DFT results

NaAuCl$_2$ (Amm2)
functional: PBEsol
longest Na–neighbour distance in the first coordination sphere: 3.059 Å

Ag$_2$CuBi (Pmm2)
functional: SevenNet-l3i5 (machine-learned potential)
heat of formation: 0.1 eV atom⁻¹

L12 TiPd3 (Pm-3m)
functional: LDA
calculated bandgap energy: 0.0 eV

In$_2$B$_2$N$_3$P (Pmm2), at a pressure of 2 GPa
functional: GLLB-SC
remark: doubtful
hole effective mass m$_h$* harmonically averaged over directions: 0.461 m0

Pb2TiNbO6 (P4/mmm)
functional: SevenNet-l3i5 (machine-learned potential)
compression modulus: 161 GPa

ordered EuGa$_{0.5}$Al$_{1.5}$ (R$\bar{3}$m)
functional: WC
remark: doubtful
mean density of states in a window of roughly ±0.2 eV centred on E$_F$: 0.558 states/eV per atom
spin polarization P close to the Fermi level: 6.36 %

Mg$_3$Ge$_2$O$_7$ (Cmc2$_1$)
functional: PBEsol
ρ: 4.778 g/cc
average nearest-neighbor distance: 1.919 Å
a-axis lattice constant: 17.51 Å
b-axis lattice constant: 5.031 Å
lattice constant c: 5.210 Å
average distance from the Ge site to its 6 nearest neighbors: 1.913 Å

YZnPO (R$\bar{3}$m)
functional: PBEsol
heat of formation: -1.9 eV atom⁻¹

rhombohedral Al4C3 (R-3m), +0.8% biaxial strain in the (0001) plane
functional: PBE
hole effective mass m$_h$* harmonically averaged over directions: 0.711 m0
elastic strain energy: 1.892 meV/atom
mean in-plane stress σ$_∥$ (positive = tensile): 3.235 GPa

ordered KLi$_4$Ta$_{0.5}$Nb$_{0.5}$O$_5$ (P1)
functional: LDA
a-axis lattice constant: 5.697 Å
b-axis lattice constant: 5.791 Å
lattice constant c: 8.010 Å
ρ: 4.168 g/cc
average nearest-neighbor distance: 1.953 Å
shortest Ta–X distance (X in the first shell): 1.876 Å

half-Heusler TiCoSb (F-43m)
functional: LAK
calculated bandgap energy: 1.3 eV

Cd2STe (P-4m2), +1.5% biaxial strain in the (110) plane
functional: WC
average volume per atom: 30 Å³ per atom

ZnCdHfGeO6 (R3), +0.75% biaxial strain in the (0001) plane
functional: mBJ
calculated bandgap energy: 4.2 eV

FeAg (R$\bar{3}$m)
functional: WC
mean density of states in a window of roughly ±0.2 eV centred on E$_F$: 0.926 states/eV per atom
average Fermi velocity: 3.808 10⁵ m/s
spin polarization P close to the Fermi level: -67.94 %
maximum local spin moment: 2.896 Bohr magnetons

ordered Hf$_{0.5}$Ti$_{0.5}$O$_2$ (Pnc2), under biaxial strain of -1.2% in the (001) plane
functional: MACE-MPA-0 (machine-learned potential)
average volume per atom: 11 Å³ per atom

In$_4$B$_2$P$_3$Sb$_3$ (P3m1)
functional: PET-OMAD-S (machine-learned potential)
isotropic shear modulus μ (Hill approximation): 28.02 GPa
E$_{VRH}$: 73.50 GPa
C$_{11}$: 101.5 GPa
C$_{12}$: 43.46 GPa
C$_{13}$: 39.83 GPa
C$_{33}$: 141.3 GPa